Calculated properties

r2SCAN with half a core hole gives an O atom (neighbours Ga at 1.82 Å (which has 4 O), Ga at 1.85 Å (4 O), In at 2.07 Å (5 O); 2.33 Å from the defect) at an O vacancy (charge +2; the missing O was bonded to 2 In, 1 Ga and 1 Zn; nearest metals Ga at 2.0 Å, In at 2.1 Å, In at 2.5 Å, Zn at 2.6 Å and Zn at 3.2 Å) in amorphous oxide with a metal composition of In:Ga:Zn = 4:2:3 (convolved with a 1 eV broadening function, energies calibrated on the observed peak of ZnO) (remark: not checked against measurements; a learned potential made the glass) an absorption cross-section at the only O K-edge peak of 1.16 Mb.